Computed values

Compound; Symmetry; System; Theory; Remark; Result
aqueous conversion of [Co(NH3)3(H2O)3]²⁺ (octahedral, quartet) to [Co(NH3)3(H2O)3]²⁺ (octahedral, doublet); -; -; r2SCAN-D4/SMD//B3LYP-D4 with no outer waters; not checked against measurements; ΔG°(25 °C) 18.7 kJ mol⁻¹
α-Al2O3; R-3c; Ru on Al's site, net spin 2 μB at charge -3 and 1 μB at charge -4, in a metastable form at charge -3; HSE06; "one charge is never the lowest (negative U); an unsure charge correction; such values missed their lab check"; energy released on relaxing charge state -3 from the equilibrium geometry of charge state -4 to its own 2.97 eV
chlorinated monoclinic HfO2(-111) slab with a terminal Cl density of 2.3 nm⁻² and a bridging Cl density of 6.9 nm⁻²; -; reaction Cl* + SiMe3(NMe2) → NMe2* + SiMe3Cl (SiMe3(NMe2) = (dimethylamino)trimethylsilane), 1.31 nm² cell; optB88-vdW//r2SCAN+rVV10; "r2SCAN+rVV10 missed its lab check on barriers; includes the strain of a crowded layer"; "E_a from the adsorbed state 2.73 eV; transition-state energy relative to the separated reactants 2.08 eV"
electron-impact ion-pair formation from gas-phase RuH2(CO)2 giving RuH(CO)2⁺ and H⁻; -; -; ωB97M-V//ωB97X-D3(BJ); not checked against measurements; thermochemical reaction threshold ΔE(0 K) 9.48 eV
monoclinic HfO2 of space group P21/c doped with Y at a 6.25% cation-site fraction and F at a 3.12% anion-site fraction; -; stress-free, one quasi-random Hf30Y2O62F2 cell; r2SCAN+rVV10; -; "F effective coordination number 2.9; mean bond distance of F to its bonded neighbours 2.182 Å"
(CH3)3CNH2 on acac-precovered Ru(0001) (2.5 acac/nm²); -; 1.59 nm² cell, acac: acetylacetonate; RPBE//rev-vdW-DF2; "the same calculation in rev-vdW-DF2 missed its lab check on clean surfaces; the clean surface's cell may differ in width"; adsorption energy penalty vs. the clean surface (positive = weaker binding) 1.34 eV
gallium arsenide; -; pair made of an arsenic-on-gallium antisite defect and a carbon-for-arsenic substitution, charge -1, C3v symmetry, local vibrational mode: the 2nd highest of 2; r2SCAN; the cell may be too small; change in harmonic wavenumber when the defect's carbon-12 atom is replaced by carbon-13 -16.6 cm-1
gas-phase reaction HF + Si(NH2)3 → H + SiF(NH2)3; -; "second reactant: a molecular model of a K centre, which is a threefold Si with an unpaired electron; surface modeled: silicon nitride"; CCSD(T)//ωB97X-D3(BJ); not checked against measurements; 298 K activation enthalpy for the doublet channel measured from the separated-reactant asymptote 47.2 kJ mol⁻¹
amorphous In-Ga-O with In:Ga = 1:5; -; "O atom (bonded to 1 In and 2 Ga; 4.00 Å from the defect) at interstitial H (charge -1; as H on metal; nearest metals Ga at 1.7 Å, In at 2.3 Å, Ga at 2.5 Å, In at 2.8 Å and In at 3.1 Å)"; r2SCAN; "not checked against measurements; a learned potential made the glass; usually not the lowest form at this charge; without the cell's charged background, about 0.2 eV higher per unit of positive charge; with the core hole its sign may differ"; "initial-state O 1s core-level binding energy shift relative to the O average in the defect-free film -1.02 eV; O 1s binding energy shift in the initial-state approximation, relative to the same atom without the defect -0.13 eV"
zircon-type hafnium silicate; -; phosphorus-for-oxygen substitution; r2SCAN; -; "Bader charge of the P atom in charge state +5 2.32 e; Bader charge of the P atom in charge state +3 0.87 e; Bader charge of the P atom in charge state +1 -0.44 e; Bader charge of the P atom in charge state 0 -1.13 e; Bader charge of the P atom in charge state -1 -1.63 e"
gas-phase reaction GaMe2(vinyl) → GaHMe2 + C2H2; -; -; ωB97M(2)//PBE0-D3(BJ); not checked against measurements; molar enthalpy of reaction, Δ_rH_m, at 298 K 168.9 kJ mol⁻¹
gas-phase reaction AlFI⁻ → AlI + F⁻; -; -; ωB97M-V//ωB97X-D3(BJ); not checked against measurements; E_diss at 0 K 3.72 eV
the gas-phase dissociation SiI(OMe)3 → SiI(OMe)2 + OCH3; -; -; r2SCAN-D4//ωB97X-D3(BJ); not checked against measurements; bond dissociation energy (BDE) at 0 K 4.74 eV
amorphous SiO2 slab terminated with OH at an areal density of 4.1 nm⁻²; -; "etch step (*O)SiF3 + NH3(g) → *OH + SiF3(NH2)(g) (NH3 breaking the last Si-O back bond; once the site has reacted with 2 HF), at the Si that starts bonded to F at 1.56, F at 1.57, F at 1.57 and O at 1.60 Å, whose 1.60 Å bond breaks, 1.45 nm² cell"; HSE06-D3(BJ)//r2SCAN+rVV10 with a ωB97M-V cluster correction; "r2SCAN+rVV10 missed its lab check on barriers; a higher saddle may lie on the way; one patch of a glass that a learned potential made; one site of one small amorphous model; the surface is metastable, as it has a lower form"; "energy barrier from the adsorbed reactants to the transition state 1.77 eV; transition-state energy relative to the separated reactants 0.84 eV; ΔE‡_rev (adsorbed products → TS) 0.79 eV"
polar orthorhombic (Pca21) Hf0.5Zr0.5O2 with La on 6.25% of the cation sites and P on 6.25% of the cation sites; -; stress-free, one quasi-random Hf14Zr14La2P2O64 cell; r2SCAN+rVV10; "not checked against measurements; the polar phase is strongly distorted; a more distorted form of the stress-free polar phase is lower"; "lattice constant a 5.310 Å; b 5.075 Å; c 5.114 Å"
the gas-phase reaction Lu(NEtMe)3 → Lu(NEtMe)2 + NEtMe; -; -; a collision-limit estimate on PBE0-D3(BJ); not checked against measurements; "log10 of the upper-bound first-order rate constant (s⁻¹) in the high-pressure limit at 200 °C -15.6; log10 of the upper-bound first-order rate constant (s⁻¹) in the high-pressure limit at 300 °C -9.2; log10 of the upper-bound first-order rate constant (s⁻¹) in the high-pressure limit at 400 °C -4.7"